compound & symmetry & system & theory & remark & result \\
\hline
V2MoFe & No. 123 & - & r2SCAN+rVV10 & - & density of states within about 0.4 eV of the Fermi energy 0.701 states/eV per atom \\
TaNi3 & No. 166 & - & SCAN+rVV10 & doubtful: it includes the strain energy of another functional's geometry & formation energy -0.3 eV/atom \\
β1-Cu3Al & No. 225 & Zn atom occupying a Cu lattice site (next to 8 Cu), 1 in 24 & r2SCAN+SOC & doubtful: the k-mesh, or the interpolation on it, may be too coarse & density of states within about 0.4 eV of the Fermi energy 0.263 states/eV per atom \\
ordered Hf0.4Zr0.6S1.4Se0.6 & No. 8 & nanosheet, 2 layers & r2SCAN+rVV10 & - & cleavage energy Ecl 0.3 J m⁻² \\